With r²SCAN+rVV10, we obtain for the band of the symmetric B-H stretch of BH2 bonded to Ge and Si (one mode per cell) at the reacting site after the step BH3(g) + H* → BH2* + H2(g) (at a surface Ge atom next to Si) on Si(001)-2x1 with a chemisorbed H layer (simulation cell of 2.4 nm²) (remark: not checked against measurements; this method's intensities are noisy on Si and Ge, and weak ones by twofold or more; the product may have lower forms) an infrared intensity (per cell, field normal to the surface) of 4.3 km/mol.